Computed values

We ran ωB97M-V//ωB97X-D3(BJ) on the reactant complex for gas-phase oxidative addition of CH3OH to NiCl2 to give NiH(CH3O)Cl2 (triplet) (remark: not checked against measurements) and found that its enthalpy at 298 K with respect to the infinitely separated reactants is -94.8 kJ mol⁻¹. When a Si atom (bonded to 1 H at 1.42 Å and 3 N at 1.76 to 1.79 Å; 2.7 Å from the defect's centre; 2.2 Å into the amorphous Si3N4 from the interface at the metal face (0001) of Al0.25Ga0.75N) at interstitial H (charge -1; 0.9 Å into the amorphous Si3N4 from the interface at the metal face (0001) of Al0.25Ga0.75N) in a stack of Si3N4 on the polar faces of Al0.25Ga0.75N is calculated with r2SCAN ΔSCF on HSE06 geometries (remark: atoms' shifts narrowly missed their lab check; one small model of the interface; a bond of the stack has broken; the frozen core made Si's shifts 12% too large in test molecules), the XPS binding-energy shift of Si 2p from the same atom's defect-free value is -1.80 eV. We ran HSE on Sb on the In site (SbIn) in InAlP2 (indium aluminum phosphide) in P-4m2, tetragonal and found that its shortest Sb–P bond length, q = -1 is 2.58 Å and its Sb dopant offset from the lattice site at q = -1 is 0.71 Å. When the reaction 9/2 [Cu(iPr-amd)]2(g) + 9 [Al(CH3)2Cl]2(g) → Cu9Al4(s) + 9 Al(iPr-amd)Cl2(g) + 5 Al(CH3)3(g) + 21 CH3(g) (iPr-amd: N,N'-diisopropylacetamidinate) is calculated with RPBE//rev-vdW-DF2 (remark: this method missed its lab check, putting depositions too far uphill), the ΔE_elec of reaction is 24.24 eV, the ΔG_rxn (200 °C, each gas at 1 bar) is 6.09 eV, the ΔG_rxn (300 °C, each gas at 1 bar) is 2.78 eV and the ΔG_rxn (400 °C, each gas at 1 bar) is -0.48 eV. We ran rev-vdW-DF2 on the band of the C-H stretch of CH bonded to two C and Rh (the lower in wavenumber of 2 such; one mode per cell) at the reacting site before the step C5H5* + H* → CpH (earlier: CpH dissociates at a bond to H) on bare Rh(111) (1.0 nm² cell) (remark: such values missed their lab check in r2SCAN+rVV10) and found that its ν̃_harm is 3034 1/cm. When Si-doped wurtzite Al0.75Sc0.25N with Si on 6.25% of cation sites and charge-compensating vacancies on 2.08% of cation sites ((0001) film at +3% biaxial strain, one quasi-random Al32Sc12Si3N48 cell, uniform polarization reversal through the layered hexagonal structure) is calculated with r²SCAN (remark: not checked against measurements), the ferroelectric switching barrier is 131.1 meV per formula unit, the energy of the switched state relative to the initial state, with the dopant sites unchanged is 1.4 meV per formula unit and the half the switched polarization along c is 99.5 μC/cm². When polar orthorhombic (Pca21) ZrO2 with La on 3.12% of the cation sites and H on 1.56% of the anion sites (stress-free, one quasi-random Zr31LaO63H cell) is calculated with HSE, the one third of the trace of the static dielectric tensor at fixed strain is 24.9, the clamped static relative permittivity along a (long axis) is 21.1, the static dielectric constant along b at fixed strain is 26.8 and the static dielectric constant parallel to the polarization axis c at constant strain is 26.9. We ran LAK on r2SCAN geometries on an O atom (bonded to 2 In and 1 Ga; 2.92 Å from the defect) at an O vacancy with one H 2.6 Å away (charge -1; as H on metal; the missing O was bonded to 3 In and 1 Ga; the metals nearest to the vacant site are In at 1.7 Å, Ga at 2.2 Å, In at 2.2 Å, Ga at 2.5 Å and Ga at 3.5 Å) in amorphous In-Ga oxide (In:Ga = 2:1) (remark: such values missed their lab check; a learned potential made the glass; metals trap two of the electrons, and in HSE06 such forms are almost never as stable as charge +1) and found that its ¹⁷O quadrupolar coupling constant C_Q is 3.21 MHz.